{"formula": "SmFe₂Si₂", "sg": "I4/mmm, #139", "xc": "r²SCAN", "theoretical density [g/cm3]": 6.56, "energy relative to competing phases [meV atom⁻¹]": -17, "density of states at the Fermi level [per eV per atom]": 0.27}
{"formula": "Ca₁₆BiSi₇O₃₁F", "sg": "Pm, #6", "xc": "PBE0", "calculated band gap [eV]": 6.3}
{"formula": "YMn₃O₅", "sg": "P6₃/mmc, #194", "xc": "r²SCAN", "theoretical density [g/cm3]": 4.80, "energy relative to competing phases [meV atom⁻¹]": 25, "cohesive energy [eV per atom]": 5.62}
{"formula": "RbNa(HNO₃)₆(NO₃)₂", "sg": "R3, #146", "xc": "r2SCAN+D3", "atomic volume [A^3/atom]": 13}
{"formula": "YSbO2S", "sg": "Pnma", "xc": "HSE06+D3", "ΔE_f [eV per atom]": -2.1}
{"formula": "AlN", "xc": "LDA", "net spin moment [μB per atom]": 0.0}
{"formula": "AgAlO2", "sg": "Pna21", "xc": "r2SCAN+rVV10", "ΔE_f [eV per atom]": -2.1}
{"formula": "RbCu₂Br₃", "sg": "Pnma, #62", "xc": "r2SCAN+rVV10", "ΔE_f [eV per atom]": -0.9}
{"formula": "Eu₄Te₃", "sg": "R3̄m, #166", "xc": "r2SCAN+rVV10", "atomic volume [A^3/atom]": 37}
{"formula": "TlBa₂F₇", "sg": "R3̄, #148", "xc": "HSE", "calculated band gap [eV]": 4.8}
{"formula": "YbCl₂", "sg": "P3̄m1, #164", "experiment": "YbCl2 (Pbca): formation enthalpy -800 kJ/mol (298 K)", "xc": "HSE06+D3", "ΔE_f [eV per atom]": -2.6}
{"formula": "CeMnGe", "sg": "P4/nmm, #129", "xc": "r²SCAN", "net spin moment [μB per atom]": 0.0}